DFT (r2SCAN) predicts that Co₂PS₃ in No. 4 has a states at the Fermi level of 0.22 per eV per atom.

DFT (r2SCAN) gives Sn₆Fe₆Er in No. 63 a states at the Fermi level of 0.39 per eV per atom.

DFT (r2SCAN) predicts that Ga₅PtCo₄ in No. 123 has a states at the Fermi level of 0.33 per eV per atom.

DFT (r2SCAN) gives Au₆Sr₂SiAs in No. 59 a states at the Fermi level of 0.38 per eV per atom.